First-principles data

- polar orthorhombic (Pca21) HfO2 with Cd on 9.38% of the cation sites and compensating vacancies on 4.69% of the O sites, stress-free, one quasi-random Hf29Cd3O61 cell, uniform polarization reversal with oxygen crossing the cation planes, through Pbcm: DFT (LDA) (remark: not checked against measurements; includes an atom's hop to another site) ferroelectric switching barrier 166.2 meV per formula unit, energy of the switched state referenced to the as-built state, dopants staying on the same sites 24.8 meV per formula unit, ferroelectric polarization Ps along c, half of the total reversal 2P_s 69.6 μC/cm2
- CF/CoSi2(111), clean surface, Si-Co-Si trilayer termination, coverage 0.91 per nm², reacted: split into C (on Si) and F (on Si), 1 C-F bond opened: rev-vdW-DF2 (remark: not checked against measurements; other products may be lower) reactive chemisorption energy, gas-phase reference (negative = exothermic) -5.69 eV
- Co-doped antipolar orthorhombic Pbca HfO2 with 6.25% Co on the cation sites and 3.12% charge-compensating O vacancies on the O sites, stress-free, one quasi-random Hf30Co2O62 cell: DFT (LDA) (remark: not checked against measurements) shortest axis of the pseudocubic unit cell 4.936 Å, middle pseudocubic lattice parameter 5.016 Å, maximum pseudocubic lattice parameter 5.163 Å
- gaseous RhF(CO)2, name: dicarbonylfluororhodium: CCSD(T)//ωB97X-D3(BJ) (remark: not checked against measurements) VIE 9.77 eV, IP_ad 9.56 eV, vertical electron affinity 1.54 eV, adiabatic electron affinity Eea 2.03 eV, VDE of the anion 2.54 eV
- gas-phase dissociative electron attachment e⁻ + Cu(NMe2) → Cu + NMe2⁻: CCSD(T)//ωB97X-D3(BJ) (remark: not checked against measurements) thermochemical reaction threshold ΔE(0 K) 1.59 eV
- a free-standing (011) film of 7 cation layers cut from polar orthorhombic (Pca21) HfO2, polar axis c, bare: one-shot HSE06 on r2SCAN+rVV10 orbitals and geometries (remark: not checked against measurements; includes the effect of the field from its faces' net charge; it may have no barrier to the lower form; only metastable) slab energy in excess of the bulk crystal divided by the total area of both surfaces 1.756 J m-2, energy measured from that of the bulk P21/c monoclinic structure 653.5 meV per cation
- aqueous reaction H3PO4 + Sc(OH)2(NHSc(OH)2(H2O))(H2O) → Sc(OH)2(OP(O)(OH)2)(H2O) + Sc(OH)2(NH2)(H2O), undissociated molecules at 1 mol/L in pure water, no explicit solvent: LC-ωPBE-D3(BJ)/SMD//B3LYP-D4 (remark: checked against only a few measurements) ΔrG(25 °C) -108.5 kJ/mol
- orthorhombic Pca2_1 ZrO2 with Y and Sc on 6.25% and 6.25% of the cation sites and compensating V_O on 3.12% of the O sites, stress-free, one quasi-random Zr28Y2Sc2O62 cell, uniform polarization reversal with the polar and spacer layers swapping roles: HSE06 on r2SCAN+rVV10 geometries (remark: a more distorted form of the stress-free polar phase is lower) calculated energy gap (at the transition state) 5.31 eV
- gas-phase dissociative ionization e⁻ + SiPhCl2 → SiCl2⁺ + Ph + 2 e⁻: ωB97M-V//ωB97X-D3(BJ) (remark: not checked against measurements) thermochemical reaction threshold ΔE(0 K) 11.96 eV
- non-crystalline SiO2 carrying 4.1 fluorine atoms per nm² of surface, C atom (in C4H8O; bonded to H, O and C, and to O of the surface) of reacted butanal (inserted into a surface Si-O bond), coverage 0.69 per nm²: HSE06 ΔSCF on r2SCAN+rVV10 geometries (remark: its lab check passed, but had no case like this; one small patch, and a learned potential made the glass; the surface is metastable, as it has a lower form; other products may be lower) C 1s XPS binding energy referred to the vacuum level of the surface before adsorption and calibrated to a single measured peak 294.33 eV
- IrSi in Pnma, N trapped at a vacancy of Ir, N next to 3 Si and 1 Ir, including the vacancy's formation, N taken from NH3 with release of H2, removed Ir referred to the pure element: r2SCAN+rVV10 on rescaled r2SCAN geometries (remark: not checked against measurements) solution energy E_sol excluding zero-point energy 2.82 eV, ZPE-corrected solution energy (ZPE from r2SCAN) 2.42 eV
- sulfur–bismuth neutral-atom pair in isolation, lowest electronic state found, classical scattering by the repulsive part of the potential, by centre-of-mass energy: scalar-relativistic PBE0 (remark: not checked against measurements) momentum transfer cross-section σmt at a collision energy of 100 eV 4.66 Å², momentum transfer cross-section σmt at a collision energy of 300 eV 2.83 Å², momentum transfer cross-section σmt at a collision energy of 1000 eV 1.51 Å², momentum transfer cross-section σmt at a collision energy of 3000 eV 0.761 Å²
- CH2NH(ads) on RhAl(110) with Al/Rh termination: r2SCAN+rVV10//rev-vdW-DF2 (remark: the same calculation in rev-vdW-DF2 missed its lab check) surface binding energy of the adsorbate, Eb (negative if bound) -1.53 eV, ΔE_form with CH4, NH3 and H2 gases as the energy reference 1.16 eV
- bare Ru(0001), reaction Et* + H* → C2H6 (ligand's removal by adsorbed hydrogen; following C2H6 → Et* + H*), 1.01 nm² cell: rev-vdW-DF2//r2SCAN+rVV10 (remark: not checked against measurements) reaction energy with products at infinite separation 0.52 eV, reaction energy with products still adsorbed 0.27 eV, product desorption energy 0.25 eV
- reaction Ni(acac)2* → Ni(CH3C(O)CC(CH3)O)(acac)* + H* on Al/Ni-terminated NiAl(110) precovered with 2.4 CH3 per nm², 1.64 nm² cell, acac: acetylacetonate: harmonic transition-state theory on r2SCAN+rVV10//rev-vdW-DF2 (remark: the same calculation in rev-vdW-DF2 missed its lab check on clean surfaces' barriers; may be too fast, as any rise to the separated fragments isn't counted) log10 k_fwd (s⁻¹) at 200 °C -9.7, log10 k_fwd (s⁻¹) at 300 °C -6.0, log10 k_fwd (s⁻¹) at 400 °C -3.4
- gas-phase reaction Al(Me-amd)(CH3)2 → Al(Me-amd)(CH3) + CH3, Me-amd: N,N'-dimethylacetamidinate: ωB97M(2)//PBE0-D3(BJ) (remark: not checked against measurements) reaction enthalpy ΔrH at T = 298 K 362.1 kJ/mol
- amorphous In-Ga-Zn oxide (In:Ga:Zn = 2:2:1), Zn atom (bonded to 4 O; 3.47 Å from the defect) at interstitial H (charge -1; as a hydroxyl; nearest metals Zn at 2.2 Å, In at 2.5 Å, In at 2.6 Å, Ga at 2.7 Å and Zn at 2.7 Å): HSE06 on r2SCAN geometries (remark: such values missed their lab check; a learned potential made the glass; metals trap two of the electrons, and in HSE06 such forms are almost never as stable as charge +1; includes a lasting rearrangement of the glass) ⁶⁷Zn NQCC (C_Q) -18.1 MHz
- an isolated pair of neutral Ar and Zn atoms, lowest electronic state found, head-on collision, by centre-of-mass energy: scalar-relativistic ωB97M-V (remark: not checked against measurements) distance of closest approach at 1000 eV 0.508 Å, distance of closest approach at 3000 eV 0.337 Å
- reaction MoH2Cp2(g) + 20 N2O(g) → Mo(s) + 10 CO2(g) + 6 H2(g) + 20 N2(g): ωB97M(2) with measured sublimation enthalpies (remark: the same calculation in ωB97M-V missed its lab check) reaction enthalpy ΔH at T = 298 K -60.31 eV
- wurtzite Al0.75Sc0.25N with 8.33% Zn and 8.33% Hf on the cation sublattice, stress-free, one quasi-random Al28Sc12Hf4Zn4N48 cell, single domain: hybrid DFT (HSE06) (remark: the same calculation in r2SCAN+rVV10 missed its lab check) piezoelectric strain constant d33 24.0 pm/V, piezoelectric strain constant d31 -8.7 pm/V, piezoelectric strain constant d15 -2.7 pm/V, piezoelectric strain coefficient d33,f of a laterally clamped film, along c 12.70 pm/V
- model 2 of the SiO2/Si(001) interface, Si dangling bond (backed by three Si, a centre of the Pb family) near the interface, 1.1 Å into the Si from interface 1, total charge 0, reaction: Si• + H2 → Si-H + H: HISS (remark: one path at one site in one model; the released atom ends up bonded, not free; the same calculation in HSE06 missed its lab check) Ea,fwd 1.08 eV
- the reactant complex of the gas-phase protolysis Al(C2H5)3 + HCOOH → Al(C2H5)2(HCOO) + C2H6, singlet: r2SCAN-D4//ωB97X-D3(BJ) (remark: not checked against measurements) enthalpy at 298 K with respect to the infinitely separated reactants -88.3 kJ/mol
- reaction 9 Cu(P(CH3)3)Cp(g) + 13 Al(CH3)3(g) → Cu9Al4(s) + 9 AlCp(g) + 9 P(CH3)3(g) + 39 CH3(g): rev-vdW-DF2 (remark: this method missed its lab check, putting depositions too far uphill) electronic contribution to the reaction energy 70.37 eV, reaction free energy ΔG(T = 200 °C, pi = 1 bar for each gas) 44.72 eV, reaction free energy ΔG(T = 300 °C, pi = 1 bar for each gas) 40.20 eV, reaction free energy ΔG(T = 400 °C, pi = 1 bar for each gas) 35.76 eV
- gas-phase adduct of RuCl2(CO)2 with HCl preceding oxidative addition to form RuHCl3(CO)2, singlet: PBE0-D3(BJ)//ωB97X-D3(BJ) (remark: not checked against measurements) enthalpy at 298 K with respect to the infinitely separated reactants -61.0 kJ/mol